[HSE06+D3(BJ)] La2GeI2 [P-3m1], sheet, 3 layers: effective mass of electrons = 0.27 m0
[PBEsol] Hf2Co2Pt2ZnAl [P-4m2], neutral Hf_Pt, 32-atom supercell, elemental reference states: formation enthalpy = 2.89 eV
[SOGGA11] D03 triiron aluminide: electronic DOS in a window of about ±0.4 eV centered on the Fermi energy = 1.205 states/eV per atom, degree of spin polarisation around E_F = -1.76 %, maximum local spin moment = 2.205 μB; vs observed: ordered moment 2.14 μB (for Fe, Fe I site)
[PBEsol] CoPtAl2 [P2_1]: electronic DOS in a window of about ±0.4 eV centered on the Fermi energy = 0.634 states/eV per atom, degree of spin polarisation around E_F = -24.06 %, Voigt–Reuss–Hill shear modulus = 75.58 GPa, Hill-averaged Young's modulus = 198.9 GPa, Γ-point frequency of the computational cell's topmost phonon branch = 393.4 cm-1, maximum local spin moment = 0.564 μB
[PBEsol] Zr2Cu3Al [Fmmm]: atomic volume = 15.3 A^3/atom
[r2SCAN] Pt6Ni5Al [C2/m], (100)-oriented surface, thickness t = 19.4 Å: net spin moment = 0.50 μB/atom
[SevenNet-l3i5 (machine-learned potential)] Ga2Si2O7 [P2_1/c] (remark: without LO-TO splitting): maximum zone-center phonon frequency (no LO-TO splitting) = 1150 cm-1
[MACE-MPA-0 (machine-learned potential)] stannite Cu2ZnSiTe4 [I-42m], Re substituting for Cu, 1 in 10: substitution energy = 3.22 eV
[r2SCAN] BeZnSi2P4 [I-4], Ga_Zn, substituted fraction x = 1/4: substitution energy = 0.91 eV
[HSE06] Sr2Mg4Sn3Bi [P-4m2], neutral V_Sr, supercell size: 30 atoms: electronic DOS in a window of about ±0.4 eV centered on the Fermi energy = 0.234 states/eV per atom
[r2SCAN] ordered MgSe0.5Te0.5 [R3m], (11-20)-oriented surface, thickness t = 15.3 Å: surface energy σ = 0.40 J m-2
[HSE06] Co3Zn [P-6m2], (11-20)-oriented surface, thickness t = 6.3 Å (remark: doubtful: the cells may be in different spin or electronic states, so their differences needn't come from the stated change): net spin moment = 1.41 μB/atom